Simulation summary

r²SCAN+rVV10//rev-vdW-DF2 predicts that N₂ adsorbed on the Al/Sc termination of Al₃Sc(111) (remark: the same calculation in rev-vdW-DF2 missed its lab check on binding energies) has a Gibbs adsorption energy within the harmonic approximation at 200 °C and 10 Pa of 0.30 eV, a Gibbs adsorption energy within the harmonic approximation at 300 °C and 10 Pa of 0.56 eV and a Gibbs adsorption energy within the harmonic approximation at 400 °C and 10 Pa of 0.82 eV. hybrid DFT (HSE06) gives Fe on Ga's site in wurtzite GaN (P63mc) a nearest-neighbor Fe-N distance (charge state +1) of 1.92 angstrom, a Fe displacement from the ideal lattice site, charge state +1 of 0.01 angstrom, a nearest-neighbor Fe-N distance (charge state -1) of 2.02 angstrom and a Fe displacement from the ideal lattice site, charge state -1 of 0.01 angstrom.